First-principles data

We ran DFT-r2SCAN on RhCu2 in P-3m1 and found that its electrons per atom (filled shells, Rh 4d) is 8.3, its band centre from the Fermi level (filled shells, Rh 4d) is -2.73 eV, its electrons per atom (filled shells, Cu 3d) is 9.8 and its band centre from the Fermi level (filled shells, Cu 3d) is -2.71 eV.
When C18H14N2O in C2/c is calculated with r2SCAN+rVV10, the field gradient Vzz (O) is 14.0 ×10²¹ V/m², the field gradient's asymmetry (O) is 0.17, the quadrupole coupling size (O) is 8.66 MHz, the highest NQR line (O) is 2.58 MHz, the field gradient Vzz (N) is -8.58 ×10²¹ V/m² and the field gradient's asymmetry (N) is 0.11.
We ran r2SCAN+U on orthorhombic La4Ni3O10 in Cmce and found that its net moment is 0.24 μB/atom.
When Fe2PdO5 in C2/c is calculated with r2SCAN+U, the shear modulus is 79.6 GPa, the Young's modulus is 211 GPa, the Poisson ratio is 0.32, the density is 5.84 g/cm³, the hydrostatic bulk modulus is 197 GPa and the universal anisotropy index is 0.34.
When Ca2Ir2Si in C2/c is calculated with DFT-r2SCAN, the bulk modulus is 106 GPa.
We ran r2SCAN+rVV10 on AlI2Cl in Cm and found that its energy above hull is 55 meV/atom, its cohesive energy is 3.04 eV/atom, its density is 3.58 g/cm³ and its formation energy with spin-orbit coupling is -1.042 eV/atom.
We ran r2SCAN+rVV10 on NaBiSeS in R3m and found that its bulk over shear modulus is 1.61, its longitudinal sound speed is 3.74 km/s, its transverse sound speed is 2.18 km/s, its mean sound speed is 2.42 km/s, its Debye temperature is 246 K and its minimum lattice thermal conductivity is 0.53 W/(m K).
We ran r2SCAN+U on Er2Cu2O5 in Pna21 and found that its mean Bader basin volume (Er) is 12.7 Å³, its mean Bader basin volume (Cu) is 11.1 Å³ and its mean Bader basin volume (O) is 13.4 Å³.
We ran DFT-r2SCAN on Sc5SeS4 in R-3m and found that its bulk modulus is 102 GPa.
We ran DFT-r2SCAN on WIr3 in Pmmn and found that its states at the Fermi level is 0.53 per eV per atom.
We ran DFT-HSE06 on Nb2F5 in Im-3m and found that its computed band gap is 0.92 eV.
We ran DFT-r2SCAN on Ho5Os4Ge10 in P4/mbm (remark: 4f levels left out) and found that its computed band gap is 0.00 eV.